Simulation summary

## film of NbP (101) (I4_1md) on AlInAs2 (100) (P-4m2) [zincblende (110)]
r²SCAN+rVV10 results
remark: this method failed a lab check: work of separation
work of separation: 1.91 J/m²